AgMg2InSe4 (I-42m), N on Se's site by HSE06 (remark: further charges may be stable) → charge-state transition level (1+/0) referenced to the VBM 0.24 eV, charge-state transition level (1+/0) under the CBM 1.97 eV, charge-state transition level (0/1-) referenced to the VBM 0.46 eV, charge-state transition level (0/1-) under the CBM 1.76 eV
4H-CSi, Ti substitutional on Si (Ti_Si), site 2a at 0 0 0 by HSE06 → charge-state transition level (0/1-) referenced to the VBM 2.95 eV, charge-state transition level (0/1-) under the CBM 0.19 eV; vs measured: CSi (4H, P63mc): defect level below the conduction band 0.16 eV (single crystal, for Ti, ionized acceptor, cubic site), defect level below the conduction band 0.11 eV (for Ti, acceptor, shallower of two Ti levels)
O₄SnTi (Cm, #8), Sb substitutional on Sn (Sb_Sn), site 2a at 0.68 0 0.65 by r²SCAN with HSE06 band edges → charge-state transition level (1+/0) referenced to the VBM 3.17 eV, charge-state transition level (1+/0) under the CBM 0.50 eV
InTe (R3m, #160), In vacancy (V_In), site 3a at 0 0 0.1 by r²SCAN+rVV10 with HSE06 band edges (remark: further charges may be stable) → charge-state transition level (0/1-) referenced to the VBM 0.03 eV, charge-state transition level (0/1-) under the CBM 0.99 eV, charge-state transition level (1-/2-) referenced to the VBM 0.95 eV, charge-state transition level (1-/2-) under the CBM 0.06 eV